Computed values

[r2SCAN] Mo12PtSi3 (Pmmm, #47): mean Bader basin volume (Mo) = 14.5 Å³, mean Bader basin volume (Pt) = 18.6 Å³, mean Bader basin volume (Si) = 14.7 Å³
[r2SCAN] Sr2RhIr3Sb4 (P-4m2, #115): mean Bader basin volume (Sr) = 18.4 Å³, mean Bader basin volume (Rh) = 21.4 Å³, mean Bader basin volume (Ir) = 25.3 Å³, mean Bader basin volume (Sb) = 21.9 Å³
[r2SCAN+U] Cr5O12 (Pbcn, #60): mean Bader basin volume (Cr) = 7.4 Å³, mean Bader basin volume (O) = 13.8 Å³
[r2SCAN+rVV10] C3H9AsN6O4 (P-1, #2): mean Bader basin volume (C) = 4.5 Å³, mean Bader basin volume (H) = 2.4 Å³, mean Bader basin volume (As) = 8.1 Å³, mean Bader basin volume (O) = 17.4 Å³, mean Bader basin volume (N) = 15.8 Å³
[r2SCAN] Zr2Mn3Ni4 (C2/m): mean Bader basin volume (Zr) = 13.8 Å³, mean Bader basin volume (Mn) = 13.0 Å³, mean Bader basin volume (Ni) = 14.6 Å³
[r2SCAN] Y3Au2Sn4 (C2/m, #12): mean Bader basin volume (Y) = 17.3 Å³, mean Bader basin volume (Au) = 29.2 Å³, mean Bader basin volume (Sn) = 29.6 Å³
[r2SCAN] Bi2Ir2O7 (Fd-3m, #227): mean Bader basin volume (Bi) = 16.4 Å³, mean Bader basin volume (Ir) = 12.8 Å³, mean Bader basin volume (O) = 11.4 Å³
[r2SCAN] HgZnS2 (P-4m2, #115): mean Bader basin volume (Hg) = 24.4 Å³, mean Bader basin volume (Zn) = 13.5 Å³, mean Bader basin volume (S) = 26.1 Å³